With PBEsol on HSE06 geometries, we obtain for the model's 2 O atoms bonded to two Ga and two Zn in the amorphous InGa3Zn2O8 in a stack of bilayer of a-HfO2 on top of a-InGa3Zn2O8 (remark: atoms' shifts narrowly missed their lab check; one small model of the interface) an average initial-state binding-energy shift ΔEB of the O 1s level from its mean in the interior of the amorphous InGa3Zn2O8 of 0.29 eV, a min. initial-state O 1s CLS (vs. a-InGa3Zn2O8 interior average) of 0.25 eV and a highest initial-state O 1s CLS from the average line in the interior of the amorphous InGa3Zn2O8 of 0.33 eV.
With r²SCAN, we obtain for the 9 O atoms (those within 4 Å of the defect) at an O vacancy holding one H (charge -1; as H on metal; the missing O was bonded to 2 In and 2 Zn; nearest metals Zn at 1.6 Å, Zn at 2.2 Å, In at 2.3 Å, In at 2.6 Å and Zn at 3.1 Å) in amorphous InGaZnO4 (remark: not checked against measurements; a learned potential made the glass; it may ionize in a larger cell; metals trap two of the electrons, and in HSE06 such forms are almost never as stable as charge +1; includes a lasting rearrangement of the glass; without the cell's charged background, about 0.2 eV higher per unit of positive charge) a mean O 1s binding energy shift in the initial-state approximation, relative to the same atoms without the defect of 0.01 eV.
With PBEsol on HSE06 geometries, we obtain for the model's 55 O atoms bonded to two Si in the amorphous SiO2 in a stack of bilayer of a-Al2O3 on top of a-SiO2 (remark: atoms' shifts narrowly missed their lab check; one small model of the interface; includes this model's interface dipole) an average initial-state binding-energy shift ΔEB of the O 1s level from its mean in the interior of the amorphous Al2O3 of 0.06 eV, a min. initial-state O 1s CLS (vs. a-Al2O3 interior average) of -0.55 eV and a highest initial-state O 1s CLS from the average line in the interior of the amorphous Al2O3 of 1.32 eV.
Calculations on the 11 O atoms (those within 4 Å of the defect) at an O vacancy (charge 0; the missing O was bonded to 1 In, 1 Ga and 2 Zn; nearest metals In at 1.4 Å, Zn at 1.8 Å, Zn at 2.6 Å, Ga at 3.0 Å and Ga at 3.6 Å) in amorphous In-Ga-Zn-O (In:Ga:Zn = 3:1:2) with r²SCAN (remark: not checked against measurements; a learned potential made the glass) yield a mean O 1s binding energy shift in the initial-state approximation, relative to the same atoms without the defect of -0.13 eV.
Calculations on the 99 O atoms in amorphous In-Ga-Zn-O (In:Ga:Zn = 2:1:1) (defect-free, quenched sample 7) with r²SCAN (remark: not checked against measurements; a learned potential made the glass) yield a mean initial-state 1s binding energy of the 4 O atoms bound to 3 In and 1 Ga minus that of all O atoms of 0.10 eV, a mean initial-state 1s binding energy of the 11 O atoms bound to 3 In and 1 Zn minus that of all O atoms of -0.04 eV, an initial-state O 1s core-level shift (CLS) from the mean binding energy of all O sites, averaged over the 7 with 4 In nearest neighbours of 0.24 eV, a mean initial-state 1s binding energy of the 3 O atoms bound to 1 In and 2 Ga minus that of all O atoms of 0.07 eV, a mean O 1s core-level binding-energy shift for the 3 sites with 1 In, 2 Ga and 1 Zn nearest neighbors (initial state, relative to the mean of all O sites) of 0.47 eV and a mean O 1s core-level binding-energy shift for the 10 sites with 1 In, 1 Ga and 1 Zn nearest neighbors (initial state, relative to the mean of all O sites) of -0.11 eV.
Calculations on the 11 O atoms (those within 4 Å of the defect) at an O vacancy holding one H (charge -1; as H on metal; the missing O was bonded to 3 In and 1 Zn; nearest metals Zn at 1.9 Å, In at 2.2 Å, In at 2.6 Å, In at 3.1 Å and Zn at 3.7 Å) in amorphous In-Ga-Zn oxide (In:Ga:Zn = 1:1:2) with r²SCAN (remark: not checked against measurements; a learned potential made the glass; metals trap two of the electrons, and in HSE06 such forms are almost never as stable as charge +1; includes a lasting rearrangement of the glass; without the cell's charged background, about 0.2 eV higher per unit of positive charge) yield a mean O 1s binding energy shift in the initial-state approximation, relative to the same atoms without the defect of -0.14 eV.
With r²SCAN, we obtain for the 14 O atoms (those within 4 Å of the defect) at an O vacancy holding one H (charge -1; as H on metal; the missing O was bonded to 1 In, 1 Ga and 1 Zn; nearest metals In at 2.0 Å, Zn at 2.1 Å, Ga at 2.6 Å, Ga at 3.2 Å and Zn at 3.5 Å) in amorphous In-Ga-Zn-O (In:Ga:Zn = 1:2:1) (remark: not checked against measurements; a learned potential made the glass; metals trap two of the electrons, and in HSE06 such forms are almost never as stable as charge +1; includes a lasting rearrangement of the glass; without the cell's charged background, about 0.2 eV higher per unit of positive charge) a mean O 1s binding energy shift in the initial-state approximation, relative to the same atoms without the defect of -0.01 eV.
Calculations on the model's 26 O atoms bonded to two Hf and one Si in the amorphous SiO2 in a stack of orthorhombic HfO2(100) on amorphous SiO2 with PBEsol on HSE06 geometries (remark: atoms' shifts narrowly missed their lab check; one small model of the interface; includes this model's interface dipole) yield a mean initial-state O 1s binding-energy shift (relative to the mean line inside the orthorhombic HfO2) of 0.03 eV, a lowest initial-state O 1s binding-energy shift (relative to the mean line inside the orthorhombic HfO2) of -0.65 eV and a highest initial-state O 1s binding-energy shift (relative to the mean line inside the orthorhombic HfO2) of 0.62 eV.
With PBEsol on r2SCAN geometries, we obtain for the model's 2 O atoms bonded to three Ru and one Al in the amorphous Al2O3 in a stack of amorphous Al2O3 between Ru(0001) electrodes (remark: atoms' shifts narrowly missed their lab check; one small model of the interface; the stack has a lower, rebuilt form; the shift's zero is unsure by a few tenths of an eV) an average initial-state contribution to the O 1s binding-energy shift, measured from the mean line 3 to 5.5 Å into the amorphous Al2O3 from the metal of 1.09 eV, a lowest O 1s binding energy shift without final-state screening, with zero at the mean line in amorphous Al2O3 at a distance of 3 to 5.5 Å from the metal of 1.07 eV and a maximum O 1s initial-state CLS with respect to the average line position 3–5.5 Å from the metal in a-Al2O3 of 1.12 eV.
With PBEsol on HSE06 geometries, we obtain for the model's 2 O atoms bonded to three Hf and one Si in the amorphous HfO2 in a stack of HfO2/SiO2 on s-Si0.75Ge0.25(001) (pseudomorphic to Si) (remark: atoms' shifts narrowly missed their lab check; one small model of the interface; the alloy is an ordered stand-in; includes this model's interface dipole) a mean O 1s core-electron binding energy (CEBE) shift in the initial-state picture, relative to the mean CEBE inside the amorphous SiO2 atop the channel of 0.60 eV, a minimum O 1s core-level binding-energy shift (initial-state approximation, referenced to the mean inside the amorphous SiO2 layer on the upper face of the channel) of 0.60 eV and a highest O 1s binding-energy shift in the initial-state approximation, referenced to the average inside the amorphous SiO2 on top of the channel of 0.60 eV.
Calculations on the 12 non-hydroxyl O atoms (those within 4 Å of the defect) at interstitial H (charge -1; as a hydroxyl; nearest metals Ga at 2.6 Å, Ga at 2.6 Å, Ga at 2.8 Å, Ga at 2.8 Å and Ga at 2.9 Å) in amorphous Ga2O3 with r²SCAN (remark: not checked against measurements; a learned potential made the glass; metals trap two of the electrons, and in HSE06 such forms are almost never as stable as charge +1; without the cell's charged background, about 0.2 eV higher per unit of positive charge) yield a mean O 1s binding energy shift in the initial-state approximation, relative to the same atoms without the defect of -0.06 eV.
Calculations on the model's 20 O atoms bonded to two Hf and one Ti in the amorphous HfO2 in a stack of metal-insulator-metal stack (amorphous HfO2, TiN(001) electrodes, O excess of 5.2 atoms/nm²) with PBEsol on r2SCAN geometries (remark: atoms' shifts narrowly missed their lab check; one small model of the interface; the stack has a lower, rebuilt form; the shift's zero is unsure by a few tenths of an eV) yield an average initial-state contribution to the O 1s binding-energy shift, measured from the mean line 3 to 5.5 Å into the amorphous HfO2 from the metal of 0.46 eV, a lowest O 1s binding energy shift without final-state screening, with zero at the mean line in amorphous HfO2 at a distance of 3 to 5.5 Å from the metal of 0.32 eV and a maximum O 1s initial-state CLS with respect to the average line position 3–5.5 Å from the metal in a-HfO2 of 0.64 eV.
With PBEsol on r2SCAN geometries, we obtain for the model's 48 O atoms bonded to three Hf in the amorphous HfO2 in a stack of a-HfO2 between tungsten (110) contacts (remark: atoms' shifts narrowly missed their lab check; one small model of the interface; the stack has a lower, rebuilt form; the shift's zero is unsure by a few tenths of an eV) an average initial-state contribution to the O 1s binding-energy shift, measured from the mean line 3 to 5.5 Å into the amorphous HfO2 from the metal of 0.01 eV, a lowest O 1s binding energy shift without final-state screening, with zero at the mean line in amorphous HfO2 at a distance of 3 to 5.5 Å from the metal of -0.41 eV and a maximum O 1s initial-state CLS with respect to the average line position 3–5.5 Å from the metal in a-HfO2 of 0.43 eV.
With PBEsol on HSE06 geometries, we obtain for the model's 3 O atoms bonded to two Si in the amorphous HfO2 in a stack of HfO2 on Si(001) (remark: atoms' shifts narrowly missed their lab check; one small model of the interface) an average initial-state binding-energy shift ΔEB of the O 1s level from its mean in the interior of the amorphous HfO2 of 0.55 eV, a min. initial-state O 1s CLS (vs. a-HfO2 interior average) of 0.41 eV and a highest initial-state O 1s CLS from the average line in the interior of the amorphous HfO2 of 0.81 eV.
With r²SCAN, we obtain for the 12 O atoms (those within 4 Å of the defect) at an O vacancy (charge +2; the missing O was bonded to 2 In and 2 Ga; nearest metals In at 2.1 Å, Ga at 2.4 Å, Ga at 2.5 Å, In at 2.5 Å and Ga at 3.6 Å) in amorphous In-Ga-O with In:Ga = 1:2 (remark: not checked against measurements; a learned potential made the glass; without the cell's charged background, about 0.2 eV higher per unit of positive charge) a mean O 1s binding energy shift in the initial-state approximation, relative to the same atoms without the defect of 0.30 eV.
Calculations on the 11 non-hydroxyl O atoms (those within 4 Å of the defect) at interstitial H (charge +1; as a hydroxyl; nearest metals Ga at 2.4 Å, In at 2.5 Å, Ga at 2.5 Å, In at 2.5 Å and In at 2.6 Å) in amorphous In-Ga-O with In:Ga = 3:1 with r²SCAN (remark: not checked against measurements; a learned potential made the glass; the structure isn't a minimum in HSE06; without the cell's charged background, about 0.2 eV higher per unit of positive charge) yield a mean O 1s binding energy shift in the initial-state approximation, relative to the same atoms without the defect of 0.15 eV.